BiMgO3 [R3]
functional: DFT (r2SCAN)
self-trapped hole (STH) level above E_v: 1.04 eV
E_ST(h⁺): 0.44 eV

Sr4Ce4O11(O2) [P1]
functional: DFT (r2SCAN)
self-trapped hole (STH) level above E_v: 1.81 eV
E_ST(h⁺): 0.92 eV

Sn6SiO8 [P63mc]
functional: DFT (r2SCAN)
self-trapped hole (STH) level above E_v: 0.77 eV
E_ST(h⁺): 0.53 eV

PbMo2O5(SeO3)2 [P-1]
functional: r2SCAN+rVV10
self-trapped hole (STH) level above E_v: 1.07 eV
E_ST(h⁺): 0.39 eV